- 2H-Se₂W, vacancy-vacancy pair (V_W–V_W), 2H stacking, cell parameters taken from experiment, defect charge 0: DFT-r2SCAN (remark: such values missed their lab check, which had only other elements) initial-state chemical shift of the selenium 3d binding energy for one atom 0.7 Å from the centre of the defect, referenced to the perfect lattice 0.78 eV, initial-state chemical shift of the selenium 3d binding energy for one atom 2.0 Å from the centre of the defect, referenced to the perfect lattice 0.74 eV, initial-state chemical shift of the tungsten 4f binding energy for one atom 2.6 Å from the centre of the defect, referenced to the perfect lattice 0.19 eV, initial-state chemical shift of the selenium 3d binding energy for one atom 3.0 Å from the centre of the defect, referenced to the perfect lattice -0.78 eV, initial-state chemical shift of the selenium 3d binding energy for one atom 3.1 Å from the centre of the defect, referenced to the perfect lattice -0.64 eV, initial-state chemical shift of the selenium 3d binding energy for one atom 3.3 Å from the centre of the defect, referenced to the perfect lattice 0.10 eV